* rhombohedral MgRh₂Bi₄ (R3̄m): PBEsol C33 94.20 GPa, C44 37.73 GPa, Poisson's ratio (Hill) 0.366, speed of sound (longitudinal, polycrystalline) 3.209 km/s, isotropic aggregate V_S 1.475 km/s, Debye temperature from elastic wave velocities 171.7 K
* hexagonal CaPd₁₂ (P6/mmm): HSE06 C33 160.8 GPa, C44 29.62 GPa, Poisson's ratio (Hill) 0.395
* hexagonal Hf₃Ti₃Ge₂Si (P6̄2m): PBEsol C33 201.5 GPa, C44 111.5 GPa, Poisson's ratio (Hill) 0.247, speed of sound (longitudinal, polycrystalline) 5.399 km/s, isotropic aggregate V_S 3.128 km/s, Debye temperature from elastic wave velocities 401.2 K
* HfPt2S6 (R-3): rVV10 C33 34.12 GPa, C44 12.29 GPa, Poisson's ratio (Hill) 0.281
* Ag2HgBr4 (I-4): PBEsol C33 13.99 GPa, C44 5.73 GPa, highest zone-center phonon frequency of the computed cell 157.2 cm^-1, Poisson's ratio (Hill) 0.352, speed of sound (longitudinal, polycrystalline) 1.763 km/s, isotropic aggregate V_S 0.844 km/s
* Ba8Ir4Al3Ga (R3m): PBEsol C33 17.93 GPa, C44 2.07 GPa, highest zone-center phonon frequency of the computed cell 311.0 cm^-1, Ba₂IrAl–Ba₂IrGa mixing energy (R3m endmembers as reference) -0.524 meV/atom, Poisson's ratio (Hill) 0.407, speed of sound (longitudinal, polycrystalline) 1.974 km/s
* Al3AsSb2 (P63mc): PBEsol C33 121.5 GPa, C44 24.39 GPa, Poisson's ratio (Hill) 0.277, hardness (Vickers, empirical estimate) 4.597 GPa, speed of sound (longitudinal, polycrystalline) 4.919 km/s, isotropic aggregate V_S 2.733 km/s
* tetragonal La₂RuNi₃Si₄ (P4̄m2): HISS C33 177.1 GPa, C44 109.0 GPa, Poisson's ratio (Hill) 0.236
* LaAg8Te6 (R-3): r2SCAN C33 45.05 GPa, C44 9.64 GPa, Poisson's ratio (Hill) 0.318, speed of sound (longitudinal, polycrystalline) 2.350 km/s, isotropic aggregate V_S 1.215 km/s, Debye temperature from elastic wave velocities 134.4 K
* tetragonal SrPdAuSi₂ (I4̄m2): PBEsol C33 173.0 GPa, C44 57.16 GPa, Poisson's ratio (Hill) 0.303, speed of sound (longitudinal, polycrystalline) 4.583 km/s, isotropic aggregate V_S 2.436 km/s, Debye temperature from elastic wave velocities 305.5 K
* rhombohedral YScAl₂N₄ (R3m): PBEsol C33 480.1 GPa, C44 137.6 GPa, Poisson's ratio (Hill) 0.237, speed of sound (longitudinal, polycrystalline) 9.016 km/s, isotropic aggregate V_S 5.290 km/s, Debye temperature from elastic wave velocities 797.2 K
* tetragonal WNi₈ (I4/mmm): PBEsol C33 328.3 GPa, C44 147.1 GPa, Poisson's ratio (Hill) 0.318, speed of sound (longitudinal, polycrystalline) 5.876 km/s, isotropic aggregate V_S 3.037 km/s, Debye temperature from elastic wave velocities 457.2 K